Simulation summary

r2SCAN meta-GGA gives NbO8SrV2 [P-3m1, #164] a molecular-field ordering temperature of 334 K and a Curie–Weiss temperature of 321 K.